DFT results

Al3CeNi2 [P6/mmm, hexagonal], Lu_Ce center, 1 of 6 replaced / DFT-r2SCAN (remark: doubtful) / D(E) averaged from about 0.4 eV below to about 0.4 eV above E_F: 1.111 states/eV per atom
C6NbTa4V [P3m1, trigonal], Mn_V center, 1 of 4 replaced / HSEsol / D(E) averaged from about 0.4 eV below to about 0.4 eV above E_F: 0.271 states/eV per atom / spin polarization near the Fermi level: 2.27 % / cell spin magnetic moment: 6.073 μ_B / largest local spin magnetic moment μ_spin: 3.344 μ_B
Ti4C2PSe [P-6m2] / DFT (LDA) / D(E) averaged from about 0.4 eV below to about 0.4 eV above E_F: 0.446 states/eV per atom
6H-BaRuO3 [P63/mmc], Rb substituting for Ba (site 1 of 2), 1 in 6 / DFT-HSE06 / D(E) averaged from about 0.4 eV below to about 0.4 eV above E_F: 0.364 states/eV per atom